Calculated properties

With PBEsol+DMFT, we obtain for SrRh4P3 (strontium rhodium phosphide) (P4/mmm) (+1.2% shear deformation between [110] and [001]) a largest lasting moment of a d shell in the paramagnet of 0.037 μB, a largest instantaneous moment of a d shell of 1.199 μB and a mass enhancement of the quasiparticles of 1.061.
Calculations on C6H3F5O3Se (P-1) (at 1.5 GPa) with DFT-LDA yield a computed smallest direct gap of 3.235 eV.
With MS1, we obtain for C6H12N4O8Ge (P-1) a computed band gap of 3.58 eV.
With r2SCAN+D3(BJ), we obtain for BiAsTe3 (R3m) a computed band gap of 0.57 eV.
Calculations on Ga2AlAs3 (gallium aluminum arsenide) (Cmc2_1) (Cmc21 atomic arrangement with 33% mixed pairs) with DFT (PBEsol) yield a computed band gap of 0.87 eV.
Calculations on Pb3Zn3S2Se4 (Cm) with DFT (r2SCAN) yield a hole mass (harmonic mean over directions) of 0.587 m_e.
With DFT (PBEsol), we obtain for Bi-IV (-2% uniaxial deformation along [010]) a longest distance from Bi to its first shell of neighbours of 3.735 Å and a mean transverse strain of 0.738 %.
With DFT (r2SCAN), we obtain for Sr3Cd2SnGe (strontium cadmium tin germanide) (Imm2) a volume of 32.1 Å³/atom.
With HSE06+D3, we obtain for Hf2Sn3S6Se4 (P3m1) (under 1 GPa pressure) a lattice constant a of 3.676 Å, a lattice constant c of 29.90 Å, a density of 5.796 g/cm³, a mean distance to the nearest neighbour of 2.580 Å, a shortest distance from Se to its first shell of neighbours of 2.655 Å and a longest distance from Se to its first shell of neighbours of 2.657 Å.
Calculations on the Mo-Cu-Ni compound Mo4Cu3Ni3 (P3m1) (cell parameters taken from Mo4Ru3Ni3) with DFT (PBEsol) yield a mean distance to the nearest neighbour of 2.564 Å and a mean distance from the Cu site to its 12 nearest neighbours of 2.641 Å.
With hybrid DFT (HSE06), we obtain for YAlO2S (P4mm) (-2.4% biaxial strain in the (001) plane) a computed smallest direct gap of 4.644 eV, a median energy of the optical transitions of 9.615 eV, an energy relative to the unstrained cell of 18.41 meV/atom and a mean in-plane stress, positive in tension of -8.601 GPa.
With DFT (PBEsol), we obtain for the Zr-Ti-V-Cu compound Zr3Ti2VCu2 (C2) a density of states within about 0.2 eV of the Fermi level of 1.116 states/eV per atom, a spin polarisation near the Fermi level of -4.09 % and a largest spin moment on one atom of 0.213 μB.
Calculations on Sc6S2Se2Te5 (C2/m) with r2SCAN+D3(BJ) yield a hole mass (harmonic mean over directions) of 0.322 m_e.
Calculations on CdAl2C (cadmium aluminum carbide) (P6_3/mmc) with AM05 yield an energy of formation of 0.07 eV/atom.
With r2SCAN+rVV10, we obtain for Cu2SnC2 (copper tin carbide) (Imm2) a volume of 14.2 Å³/atom.
With DFT (PBEsol), we obtain for PtAgF4 (C2/m) a density of 6.936 g/cm³.